{"formula": "C6H6O4", "sg": "P21, #4", "case": "at p = 1 GPa", "xc": "r2SCAN+D3(BJ)-ATM", "electron effective mass m* [m_0]": 2.17}